Computed values

Compound	Symmetry	Method	Remark	Highest phonon wavenumber at q = 0 (without LO–TO splitting) [cm⁻¹]
SrAlBi2	P4/mmm, tetragonal	DFT-HSE06	without LO-TO splitting	157
Ir3Zn4	R-3m, rhombohedral	DFT-PBEsol	without LO-TO splitting	250
Fe6CN2	P-31m, trigonal	DFT-PBEsol	without LO-TO splitting	663
Mg3CdBeSeTe4	Cm, monoclinic	DFT-r2SCAN	without LO-TO splitting	443